First-principles data

PBEsol predicts that ScHf<sub>2</sub>Al<sub>9</sub> (P4/mmm, #123) has a DOS within ~0.4 eV of E<sub>F</sub> of 0.376 states/eV per atom.